At the DD-PBE0 on HSE06 geometries level, substitutional tin on the hafnium site complexed with substitutional tungsten on the hafnium site in monoclinic hafnium dioxide (space group P2_1/c, no. 14) (charge +1, spin 1/2, about C1 symmetry, nucleus: O with 1 W at 1.93 Å and 2 Hf at 2.17 Å, 1.93 Å from the atom with the most spin) shows an a_iso(¹⁷O) of 3.40 MHz, an anisotropic part b of the ¹⁷O hyperfine interaction (A∥ = a_iso + 2b) of -6.06 MHz and a site spin magnetisation (Voronoi-cell integration) of 0.033 electrons.

At the r2SCAN level, the silicon vacancy complexed with fluorine at an interstitial site in 4H-carborundum (space group P6_3mc, no. 186) (polytype 4H, defect charge -3, Si position with 4-fold C coordination at 1.88-1.89 Å) (remark: such values missed their lab check) shows an initial-state C 1s BE shift vs. pristine bulk (one atom, 3.1 Å from defect center) of -1.10 eV, an average initial-state Si 2p core-level shift (CLS, binding-energy scale) from pristine bulk for 2 atoms in the shell 3.1 Å from the defect center, lower in value of the shell's 2 environments of -1.48 eV, an initial-state Si 2p core-level binding energy shift relative to the pristine crystal for an atom 3.1 Å from the defect center (higher value of 2 inequivalent site types at that distance) of -1.43 eV, an average initial-state Si 2p core-level shift (CLS, binding-energy scale) from pristine bulk for 2 atoms in the shell 3.2 Å from the defect center, lower in value of the shell's 2 environments of -1.60 eV, an initial-state Si 2p core-level binding energy shift relative to the pristine crystal for an atom 3.2 Å from the defect center (higher value of 2 inequivalent site types at that distance) of -1.50 eV and an initial-state C 1s BE shift vs. pristine bulk (one atom, 3.2 Å from defect center) of -0.88 eV.

At the BEEF-vdW on rescaled rev-vdW-DF2 geometries level, substitutional Zr at a site 4.5 Å below the Ti(0001) surface (remark: the same calculation in rev-vdW-DF2 missed its lab check on pure metals; magnetic, but relaxed without spin) shows a substitutional formation energy E_form (Zr supplied by solid zirconium, Ti removed to solid titanium) of 0.20 eV.

At the r²SCAN + T-matrix and Boltzmann transport level, interstitial Ti in zinc-blende BP (space group F-43m) (charge +1, 3 unpaired electrons, no free-carrier scattering, 1e20 defects/cm³) (remark: this method missed its lab check on dopants that give free carriers; leaves out scattering by the defect's spin or reorientation) shows a lattice thermal conductivity (T = 300 K, boundary mean free path Λb = 20 nm) of 23.0 W/m-K, a lattice thermal conductivity (T = 300 K, boundary mean free path Λb = 100 nm) of 48.1 W/m-K and a lattice thermal conductivity (T = 300 K, boundary mean free path Λb = 1000 nm) of 94.5 W/m-K.